Computed values

We ran r²SCAN on a self-trapped hole (STH) in Sr$_2$Zn$_2$O$_2$SeS (P3m1, no. 156) (remark: no self-trapped carrier was found) and found that its self-trapping energy is 0.00 eV. When In on Zn's site in AgZn2AlSe4 (I-42m) is calculated with HSE06 (remark: further charges may be stable), the E(+/0) - E$_{VBM}$ is 2.19 eV and the E$_{CBM}$ - E(+/0) is 0.03 eV. When the (001) surface of HgGeS (Pmmn) (ending in Hg over Hg) is calculated with r2SCAN+rVV10, the workfunction is 4.18 eV. We ran DD-RSH-CAM on an interstitial hydrogen atom in AlTaO$_4$ (I4$_1$md, no. 109) and found that its E(+/0) - E$_{VBM}$ is 4.71 eV, its E$_{CBM}$ - E(+/0) is 0.85 eV, its E(0/-) - E$_{VBM}$ is 5.15 eV and its E$_{CBM}$ - E(0/-) is 0.41 eV. When an interstitial hydrogen atom in Ba$_3$Sc$_4$O$_9$ (R$\bar{3}$m, no. 166) is calculated with HSE06, the E(+/-) - E$_{VBM}$ is 3.10 eV and the E$_{CBM}$ - E(+/-) is 1.85 eV. When a calcium-on-gallium antisite defect in CaGa$_2$Se$_4$ (I422, no. 97) (Δμ at the growth limit of lowest defect ΔH$_f$) is calculated with r2SCAN+rVV10 with HSE06 band edges (remark: further charges may be stable), the E$_{form}$ (E$_F$ at midgap) is 1.55 eV. We ran r2SCAN+rVV10 on the (10$\bar{1}$4) ordered Ba$_{0.8}$Ca$_{0.2}$S surface (R$\bar{3}$m, no. 166) (top layer S, then Ba, S and Ba) and found that its occupied surface-state level above the bulk VBM is 1.05 eV and its tensile surface stress τ averaged over in-plane directions is -0.3 N/m. We ran r²SCAN on the (01$\bar{1}$2) V$_3$Cr$_3$Ga$_2$ surface (R32, no. 155) (top layer a half layer of Ga, then VCr) and found that its atom-projected moment m of the V atoms closest to the surface is 2.15 μB and its atom-projected moment m of the Cr atoms closest to the surface is 3.32 μB.